Calculated properties

PET-OMat-S+D3(BJ) (machine-learned potential) run on rhombohedral Zn2SeTe in R3m finished: volume = 25.4 A^3/atom
PBE run on cubic TiPtSi in F-43m, Au at the Pt position (AuPt), on 1 of 8 sublattice sites finished: theoretical largest Eg near the Fermi energy = 0.903 eV, theoretical ε(lowest unoccupied) − ε(highest occupied) = 0.000 eV
r2SCAN run on monoclinic MgZn5O6 in Cm finished: a-axis lattice constant = 11.80 Å, cell parameter along the b axis = 3.245 Å, c-axis lattice parameter = 7.642 Å, β (conventional cell) = 104.4 deg
PBE run on InAlPSb in P3m1 (remark: without LO-TO splitting) finished: highest phonon wavenumber at q = 0 (without LO–TO splitting) = 321 cm^-1
PBE run on VB, (110) surface slab, approx. thickness 8 Å, Nb instead of the outermost V finished: DOS within ~0.2 eV of EF = 0.564 states/eV per atom
PBE run on orthorhombic SrTiO3 in Amm2, neutral Ti vacancy (VTi), supercell of 30 atoms finished: net μ_spin per cell = 4 μ_B, largest single-site spin moment (m_max) = 0.512 μ_B
PBE0@PBE run on monoclinic CdSbSe3 in C2/m, 2D sheet, 1-layer-thick film finished: electron affinity χ = 4.30 eV
r2SCAN run on tetragonal Hf3ZrN4 in P4/mmm, neutral Zr antisite on the Hf site (ZrHf) (site 2 of 2), supercell of 32 atoms finished: mean outward NN displacement Δr around the defect = 0.042 Å, largest host-atom relaxation distance = 0.044 Å
revPBE+D3(BJ) run on Sn2S3Se in Pmc21, sheet, 2 layers finished: cleavage energy = 0.57 J/m2
PBEsol run on zinc-blende CdS in F-43m, (110) face, thickness t = 4.2 Å (remark: doubtful: it includes the strain energy of another functional's geometry) finished: specific surface energy = 0.36 J/m2
rev-vdW-DF2 run on graphite (C) in P63/mmc, sheet, 2 layers finished: ⟨dNN⟩ = 1.423 Å, thickness between the outermost atoms = 3.341 Å, average layer spacing d_avg = 3.341 Å
PBEsol run on orthorhombic GeSi4C in Imm2, (010) face, thickness t = 3.7 Å finished: specific surface energy = 1.06 J/m2
PBEsol run on body-centered tetragonal ZnO, Cu at the Zn position (CuZn), doped with 6.25% copper finished: net μ_spin per cell = 1 μ_B, largest single-site spin moment (m_max) = 0.555 μ_B
PBE+D3(BJ) run on tetragonal Ga2AlAsSb2 in I-4m2, (100) face, thickness t = 8.0 Å finished: DOS within ~0.2 eV of EF = 0.495 states/eV per atom
PBEsol run on tetragonal Ga2AlP3 in I-4m2 finished: a-axis lattice constant = 3.854 Å, c-axis lattice parameter = 16.33 Å
LDA run on Zr2CS MAX phase in P63/mmc, neutral S interstitial, 32-atom cell finished: DOS within ~0.4 eV of EF = 0.258 states/eV per atom
r2SCAN run on antiperovskite Sc3InC in Pm-3m finished: volume = 18.7 A^3/atom
r2SCAN run on monoclinic Ag10P2S8I3Cl in Cm finished: electron effective mass m* = 0.22 m0
WC run on FeI2, Ga at the Fe position (GaFe) in a sheet, +0.5% in-plane biaxial strain, 25% Ga doping (remark: not the ground state; doubtful: the average over energy may be far from the value at the Fermi level itself, and can even change the other way) finished: DOS within ~0.4 eV of EF = 0.835 states/eV per atom
HSE06@PBE run on CaPb3I8 in P-3m1, sheet, 2 layers finished: electron affinity χ = 3.38 eV
r2SCAN run on monoclinic HfZr2TiN4 in P2/m, Pb at the Zr position (PbZr) (site 2 of 2), on 1 of 8 sublattice sites finished: a-axis lattice constant = 5.526 Å, cell parameter along the b axis = 3.225 Å, c-axis lattice parameter = 5.568 Å, average bond length at the dopant site (6 nearest neighbors) = 2.441 Å, relative change in volume per atom = 3.070 %
GFN1-xTB (tight binding) run on triclinic Si4Ge3Sn in P1, neutral Si vacancy (VSi) (next to 1 Ge, 1 Si and 2 Sn), supercell of 32 atoms finished: theoretical ε(lowest unoccupied) − ε(highest occupied) = 0.000 eV
r2SCAN run on tetragonal Ti2ZrCN2 in I4mm, (110) face, thickness t = 8.7 Å finished: DOS within ~0.2 eV of EF = 0.263 states/eV per atom
LDA run on orthorhombic TiNbO4 in Cmmm, neutral Nb vacancy (VNb), supercell of 24 atoms finished: mean outward NN displacement Δr around the defect = 0.121 Å, largest host-atom relaxation distance = 0.245 Å